Within rev-vdW-DF2, an ordered monolayer of the carboxylic acid C7HF5O2 (R-COOH → RCOO* + H*, R = pentafluorophenyl, H* on a surface anion) on bare (-111) surface of the monoclinic polymorph of ZrO2 (Γ = 3.38 molecules nm⁻², 3/cell) (remark: this kind of calculation missed its lab check) is found to have a monolayer thickness (from the uncoated surface's top atom to the molecules', not counting H) of 7.1 Å. Within r2SCAN+rVV10, the etch reaction ScF3(s) + THF(g) → ScF3(THF)(g) of ScF3 (bulk) (Pm-3m) is found to have an overall reaction energy per atom removed of 2.23 eV. H3PO4 attack on a SiF3-OSiH3 cluster representing SiO2 with Si–O bond rupture in aqueous medium (extra explicit waters: 2, etchant: 1 M, mechanism: associative) was studied in LC-ωPBE-D3(BJ)/SMD//B3LYP-D4 (remark: this method missed its lab check), where its Gibbs energy of the fourth intermediate relative to the separated reactants (adduct, 25 °C) equals 32.2 kJ/mol, its Gibbs energy of the fifth transition state relative to the separated reactants (Si-O breaks, 25 °C) equals 48.5 kJ/mol and its Gibbs energy of the product complex relative to the separated reactants (25 °C) equals 29.9 kJ/mol. a short-circuited NbN(111)/Al0.86Sc0.14N(0001)/NbN(111) capacitor with a wurtzite film and N-terminated electrodes (single-domain film 8 cation planes thick, less abundant cation ordered in zigzag chains, NbN in the rock-salt structure strained to match the film) was studied in LDA on r2SCAN+rVV10 geometries (remark: the same calculation in r2SCAN+rVV10 missed its lab check; an electrode reconstructed; an interface reacted; includes any change in the interface's bonding), where its change in the electron barrier on polarization switching (pointing away from the electrode minus toward it) equals 0.56 eV. nitrogen vacancy near the interface of silicon (001) with Si2N2O (interface 1, depth 3.3 Å into a-Si2N2O, 3 silicon neighbors) was studied in HSE06 (remark: one site in one model; this method missed its lab check), where its isotropic Si-29 hyperfine coupling of the atom with the most spin (charge state 0) equals -1052.8 MHz. Within r2SCAN+rVV10, the band of the antisymmetric N-C stretch of CH3 bonded to N (mixed with the rock of CH3 bonded to N; the 3rd highest in wavenumber of 3 such; 2 modes per cell) at the reacting site after the step Ti(NMe2)4 → Ti(NMe2)3* + NMe2* on Ru(0001) (clean) (cell area 1.0 nm²) (remark: not checked against measurements; the product may have lower forms) is found to have an infrared intensity (per cell, field normal to the surface) of 0.3 km/mol. Within HSE06 ΔSCF on r2SCAN+rVV10 geometries, a C atom (in a molecule with no bond to the surface; bonded to 3 H and Si; one of 3 alike) of intact adsorbed SiMe3(NEt2) on hydroxylated α-Al2O3(0001), with 15.3 bridging OH per nm² (coverage 0.73 per nm²) (remark: not checked against measurements) is found to have a core-level C 1s binding-energy shift (relative to C bonded to 3 H and Si in gaseous SiMe3(NEt2)) of -0.60 eV. Within LAK on r2SCAN geometries, a Zn atom (bonded to 4 O; to 5 O without the defect; 3.17 Å from the defect) at interstitial H (charge -1; as H on metal; nearest metals Zn at 1.8 Å, In at 1.9 Å, In at 2.3 Å, Zn at 2.8 Å and Zn at 3.2 Å) in amorphous In-Zn oxide (In:Zn = 1:2) (remark: such values missed their lab check; a learned potential made the glass; usually not the lowest form at this charge; includes a lasting rearrangement of the glass; the sign means little, as η is near 1) is found to have a quadrupole coupling C_Q of ⁶⁷Zn of 26.5 MHz. Within r2SCAN on r2SCAN+rVV10 geometries, a C atom (in a molecule with no bond to the surface; bonded to 2 H, N and C; one of 2 alike) of intact adsorbed tetramethylethylenediamine on α-cristobalite SiO2(101) surface with 4.9 single silanol groups per nm² (coverage = 0.61/nm2) is found to have a Bader charge of C (ground state) of 0.37 e, a Bader charge of C (with the core hole, counting its charge) of -0.74 e and an adsorbate's gain of Bader electrons with the core hole (which overstates the charge transfer) of 0.07. Within r2SCAN, w-ZnO with 2.08% Ge and 2.08% compensating vacancies on the cation sublattice (σ = 0, Zn46GeO48 SQS (one configuration), homogeneous P reversal, wurtzite → h-BN-like → inverted wurtzite) (remark: not checked against measurements) is found to have a switching barrier of 103.5 meV per formula unit, an energy of the reversed state relative to the start, with the dopants left in place of 0.0 meV per formula unit and a spontaneous polarization (half the charge switched along c) of 84.5 μC/cm². The band of the Hf-O stretch of OH bonded to Hf (one mode per cell) at the reacting site before the step O-H* + TiCl4 → O-TiCl3* + HCl on hydroxylated monoclinic HfO2(-111), with 2.3 terminal OH and 2.3 bridging OH per nm² (1.3 nm² cell) was studied in rev-vdW-DF2, where its mean length of the stretching bonds equals 2.050 Å. A Ga atom (bonded to 5 O at 1.85 to 2.21 Å) in a-Ga-Zn-O (cation ratio Ga:Zn = 5:1) (quenched, defect-free, sample ID 5) was studied in r2SCAN with semicore states (remark: such values missed their lab check; a learned potential made the glass), where its quadrupole coupling C_Q of ⁷¹Ga equals -24.5 MHz.